DFT results

When a (001) thin film of In2PdSc (thickness ≈ 11 Å, indices referred to the ordered cell, Sn substituted for the outermost In) is calculated with HSE06 hybrid DFT, the work function is 4.5 eV.
We ran DFT (PBEsol) on SnTi2(001) (space group I4/mmm, no. 139) (thickness t = 13.5 Å) and found that its work function is 3.7 eV.
We ran r2SCAN meta-GGA on NbZr2HfN4(11-20) (space group R-3m, no. 166) (thickness t = 8.0 Å) and found that its work function is 3.2 eV.
We ran DFT (PBEsol) on Mn6Ta5Hf(010) (space group Cmmm, no. 65) (thickness t = 19.4 Å) and found that its work function is 4.8 eV.
In the lab, Rh (Fm-3m) shows a work function of 4.72 eV (thermionic). We ran rev-vdW-DF2 on the (0001) surface of Rh (space group R-3m) (13.1 Å film) and found that its work function is 5.5 eV.
When the (001) surface of UB2C (space group Pmma) (12.2 Å film) is calculated with r²SCAN+D4, the work function is 4.4 eV.
We ran HSE06 hybrid DFT on the (110) surface of La2AgCu (space group Pmc21) (11.0 Å film) and found that its work function is 3.7 eV.
We ran r2SCAN meta-GGA on In3Hf2Mg(110) (space group P4/mmm, no. 123) (thickness t = 8.8 Å) and found that its work function is 4.0 eV.